GGA-PBEsol predicts that MgSn in Pm-3m has a theoretical band gap Eg of 0.00 eV.
r²SCAN gives HfZnGa₂ in P4/mmm (on the lattice of TiZnGa2) an intrinsic resistivity at 300 K of 5.6 μΩ-cm.
PET-OMat-S (machine-learned potential) gives Li₃GdAs₂ in P-3m1 an average volume per atom of 17.9 Å3/atom.
GGA-PBEsol predicts that dimolybdenum nitride in P-31m (on the lattice of Ta2N) (remark: without LO-TO splitting) has a highest-frequency Γ mode without LO–TO splitting of 527 cm-1.
r²SCAN predicts that Pb₂SnSTeSe in Imm2 has an average volume per atom of 29.9 Å3/atom.
r2SCAN0 predicts that Sr5Se4Te in I4/m has a theoretical band gap Eg of 3.86 eV.
MS0 gives LaCuTe₂ in Pmma a formation energy per atom of -0.91 eV atom⁻¹.
LAK gives Sn₃GeRuP₄ in P1 (remark: doubtful: it includes the strain energy of another functional's geometry) a ΔH_mix relative to Ge₄RuP₄ (P1) and Sn₄RuP₄ (P1) of 32.60 meV per atom.